alpha-quartz SiO₂ (P3₂21), Al_Si defect, net magnetization 2 μB (q = +1), 1 μB (q = 0); DD-r²SCAN; trap level E_t − E_v (+1/0): 1.86 eV; trap depth E_c − E_t (+1/0): 8.73 eV
gaseous InCl2(OEt), name: dichloro(ethoxo)indium; binary-encounter-Bethe (BEB) theory on Hartree-Fock orbitals with an ωB97M-V threshold (remark: not checked against measurements); total cross section for ionization by electron impact at 100 eV: 16.0 Å²; total cross section for ionization by electron impact at 200 eV: 13.1 Å²; total cross section for ionization by electron impact at 500 eV: 7.88 Å²; total cross section for ionization by electron impact at 1000 eV: 4.84 Å²
Si (Fd-3m), Te_Si at the ISF on the (111) plane, charge state 0; r²SCAN (VASP); relaxation volume at a bulk-like site far from the fault plane: 10.7 Å^3
Al at the (11-21)[1-100] symmetric tilt grain boundary in hcp Ru, substituting on the most compressed Ru site, one solute atom per 0.84 nm²; r²SCAN (remark: this method missed its lab check); segregation energy ΔE_seg from a bulk Ru substitutional site (negative if bound): -0.19 eV
Li₃Pb (Fm-3m), r2SCAN-relaxed structure; LAK + Boltzmann transport with a constant mean free path (remark: the same calculation in r2SCAN missed its lab check); ordinary R_H at 295 K (low-field limit, negative if electron-like): 2.44 ×10⁻¹⁰ m³/C
gaseous As(O)H, name: hydridooxoarsenic; ωB97X-D3(BJ); As–O distance: 1.618 angstrom; As–H distance: 1.561 angstrom; angle subtended at As by H and O: 101 deg
Cu(NH₂)⁻ formation by electron attachment to gas-phase CuF(NH₂) with loss of a neutral fluorine atom; r²SCAN-D4//ωB97X-D3(BJ) (remark: not checked against measurements; the double hybrid and the other functionals disagree); 0 K thermochemical threshold energy: 3.86 eV
oxygen vacancy near the a-HfO₂/a-InGa₃Zn₂O₈ interface, d = 0.7 Å from interface 2 into a-InGa₃Zn₂O₈, first shell 1 Ga / 1 Hf / 1 Zn; HISS (remark: one site in one model; not converged with the cell's size; a lower structure may be missing; the same calculation in HSE06 missed its lab check); effective correlation energy U_eff at charge state +1: -1.47 eV
Al(acac) adsorbed on Mo(321), acac: acetylacetonate; r²SCAN+rVV10//rev-vdW-DF2 (remark: the same calculation in rev-vdW-DF2 missed its lab check); formation energy referenced to solid Al and gas-phase CH₄, H₂O and H₂: 1.08 eV
amorphous InGaZnO₄ (a-InGaZnO₄), Zn atom (bonded to 4 O; 3.93 Å from the defect) at an O vacancy holding one H (charge +1; as H on metal; the missing O was bonded to 1 Ga and 3 Zn; nearest metals Zn at 1.8 Å, Zn at 1.9 Å, Zn at 2.6 Å, Ga at 3.0 Å and In at 3.4 Å); r²SCAN (remark: such values missed their lab check; a learned potential made the glass); zinc-67 quadrupolar coupling C_Q: -12.7 MHz; quadrupolar asymmetry: 0.83
P on N's site in free-standing monolayer h-BN; r²SCAN+rVV10 (remark: depends on the cell's size; not checked against measurements); formation energy when neutral (from black P and N2 gas): 4.17 eV
nitrogen substituting for oxygen in amorphous In₂O₃, mean over 9 sites with 4 In around the replaced O; HSE (remark: a learned potential made the glass; not checked against measurements, and a related check on crystals missed; the RPA puts such levels lower in energy); trap depth E_c − E_t (+1/-1): 0.32 eV
breaking of the Ge–F bond in Ge(OH)₃-F by aqueous OH⁻, microsolvated by 3 extra waters, 1 mol/L etchant, associative route; ωB97M-V/C-PCM//B3LYP-D4 (remark: this method missed its lab check; the change with temperature is unreliable); base-10 logarithm of the per-bond Eyring rate in s⁻¹ at 80 °C and an etchant concentration of 1 mol L⁻¹: 9.5
reaction of NH₃* with Br* to form NH₂* and HBr* on Si-terminated C49-TiSi₂(021) (cell with a < c < b); RPBE//rev-vdW-DF2; activation energy E_a (reference: reactants adsorbed separately): 0.98 eV
cyclo[CCH₂CH₂CHCHCHCH₂CH]_ad + O_ad → cyclo[CCCH₂CH₂CHCHCHCH₂]_ad + OH_ad on the (211) surface of Rh; harmonic transition-state theory on RPBE//rev-vdW-DF2; log10(k_f/s⁻¹) at 200 °C, per site at unit coverages: 1.4; log10(k_f/s⁻¹) at 300 °C, per site at unit coverages: 3.4; log10(k_f/s⁻¹) at 400 °C, per site at unit coverages: 4.9; log₁₀(k_−1/s⁻¹), reverse step, per site with θ = 1 for each reacting adsorbate, T = 300 °C: -0.9
(100)-oriented orthorhombic HfO₂ on amorphous SiO₂, model's 2 Hf atoms bonded to eight O in the orthorhombic HfO2 in a stack; PBEsol on HSE06 geometries (remark: atoms' shifts narrowly missed their lab check; one small model of the interface; the frozen core made Hf's shifts 21% too large in test molecules); mean initial-state Hf 4f binding-energy shift (relative to the mean line inside the orthorhombic HfO2): 0.31 eV; lowest initial-state Hf 4f binding-energy shift (relative to the mean line inside the orthorhombic HfO2): 0.31 eV; highest initial-state Hf 4f binding-energy shift (relative to the mean line inside the orthorhombic HfO2): 0.31 eV
CO₂ on (110)-oriented tetragonal MoSi₂ with a mixed Mo/Si terminating layer; rev-vdW-DF2 (remark: this method missed its lab check); binding energy to the surface (negative if bound): -0.94 eV; ΔE_form with H₂O, CH₄ and H₂ gases as the energy reference: 1.04 eV
Nb (Im-3m), freestanding (110) thin film (t = 1.41 nm), d = 6 ML, current parallel to [1-1-1], T = 300 K; PBEsol on rescaled r²SCAN geometries (remark: not checked against measurements); width-normalised Sharvin conductance G_Sh/W: 25.4 G₀/nm; ballistic electrical conductance divided by cross-section area: 1.41 ×10¹⁵ S/m²; ballistic conductance per unit area relative to bulk: 0.735; (σ/τ)/(σ/τ)_bulk at equal constant τ: 0.593
CH₃ adlayer on the Hf/N-terminated HfN(100) surface, surface cell area 1.03 nm²; rev-vdW-DF2; work function at a coverage of 1.0 per nm²: 3.26 eV; average Bader charge per adsorbate at a coverage of 1.0 nm⁻²: -0.63 e; work function at a coverage of 2.9 per nm²: 3.98 eV; average Bader charge per adsorbate at a coverage of 2.9 nm⁻²: -0.60 e; work function at a coverage of 4.9 per nm²: 4.55 eV; average Bader charge per adsorbate at a coverage of 4.9 nm⁻²: -0.57 e
baddeleyite-type HfO₂, Ru_Hf defect, charge +2, spin 1, about C1 symmetry, nucleus: O with 1 Ru at 1.91 Å and 2 Hf at 2.19 Å, 1.91 Å from the atom with the most spin; r²SCAN on HSE06 geometries (remark: in a test radical the isotropic part was over 25% off the all-electron value); ¹⁷O hyperfine coupling (A_xx + A_yy + A_zz)/3: -13.6 MHz; oxygen-17 anisotropic hyperfine constant b, defined by A∥ = a + 2b: -13.0 MHz
second transition state in the aqueous cleavage of the Sn-O bond of Sn(OH)3-OSn(OH)3 (a cluster model of SnO2) by H2O2 (keeping its O-O bond), 3 further explicit waters, etchant at 1 mol/L, a path on which the metal first binds the new group; at this point: H transfer; ωB97M-V/SMD//B3LYP-D4; Wiberg index of the scissile Sn–O bond to the leaving group: 0.40; net atomic charge of the tin centre from intrinsic atomic orbitals: 1.94 e; charge of the departing O atom in the intrinsic atomic orbital basis: -0.86 e
dissociative ionization of gas-phase WH₂F₄ by electron impact to give WHF₄⁺ + H + 2e⁻; CCSD(T)//ωB97X-D3(BJ) (remark: not checked against measurements); 0 K thermochemical threshold energy: 11.06 eV
bare Cu(111), reaction [C2H5O]* + MoCl5 → Cl* + [C2H5O]MoCl4* at a full inhibitor layer of ethanol (bound by EtOH → C2H5O* + ½ H2; 4.7 per nm²), 1.48 nm² cell, gas at 10 Pa; transition-state theory on optB88-vdW//r²SCAN+rVV10 (remark: not checked against measurements; no saddle was found; the products lie above the transition state; with estimated vibrations); log10 of the site-normalised forward rate (s⁻¹) at 400 °C, reverse step neglected: 4.1
sublimation Al3(NMe2)3H6(s) → Al3(NMe2)3H6(g), molecular solid, P21/c, 4 f.u. per primitive cell; rev-vdW-DF2 (remark: this method missed its lab check on differences between like compounds; probably too high, as the crystal has no thermal expansion or disorder); molar entropy of sublimation at T = 298 K and p = 1 bar: 189 J/(mol K)